{"formula": "gaseous BMe2(OH2)", "case": "name: aquadimethylboron", "xc": "binary-encounter-Bethe (BEB) theory on G0W0 levels//ωB97X-D3(BJ)", "remark": "not checked against measurements", "total electron-impact ionization cross section at 8 eV [Å²]": 0.461, "total electron-impact ionization cross section at 10 eV [Å²]": 0.893, "total electron-impact ionization cross section at 12 eV [Å²]": 1.33, "total electron-impact ionization cross section at 15 eV [Å²]": 2.55, "total electron-impact ionization cross section at 20 eV [Å²]": 5.13, "total electron-impact ionization cross section at 30 eV [Å²]": 8.80}